Computed values

| formula | symmetry | system | theory | remark | magnetic moment per atom [Bohr magnetons per atom] |
|---|---|---|---|---|---|
| BaIrSbO6 | P312 | (11-20) surface, 10.6 Å film | PBEsol | - | 0.1 |
| Zr2VMnGe2 | P-4m2, #115 | - | PBEsol | doubtful | 0.2 |
| MnCuFe8Pd4Ni2 | I4/mmm, #139 | - | r2SCAN | - | 1.8 |
| Sr2FeTaO6 | P2_1/c, #14 | (010) facet, 11.2 Å slab | HSE06 | not the ground state | 0.5 |
| VSn2S5Se | Cm | sheet, 1 layer | r²SCAN+D3(BJ) | - | 0.1 |
| Fe6Co2N | - | (101) slab, thickness: approx. 8 Å, indexing: ordered cell, substitution: Ni for outermost Co | PBEsol | - | 1.9 |
| MnAgAl2 | P4/mmm, #123 | (110) facet, 9.8 Å slab | WC | - | 0.7 |
| Sc4TiIn5 | P4/mmm | - | HISS | - | 0.3 |
| CrMn2Ga | P4/mmm, #123 | (110) facet, 4.0 Å slab | PBEsol | doubtful | 0.7 |
| FeAu4 | - | (101) slab, approximately 8 Å thick, {551} in cubic notation, with silver replacing the outermost gold | LDA | - | 0.6 |
| chromium antimony trisulfide | Pnma, #62 | (001) facet, 18.8 Å slab | HSE06 | - | 0.6 |
| Fe8Si | I4/mmm, #139 | (101) facet, 9.3 Å slab | r2SCAN | - | 2.3 |
| Ti8V3CrIr4 | Pm-3m, #221 | - | LAK | - | 0.4 |
| HfVO4 | P2_1/c, #14 | - | vdW-DF | - | 0.2 |
| Co2Ni5Ir | I4/mmm, #139 | - | r2SCAN | - | 1.1 |
| Co2Pt2Ni3 | C2/m, #12 | - | HSE06 | doubtful: the run may have ended in a false, metastable or unconverged electronic or spin state | 1.0 |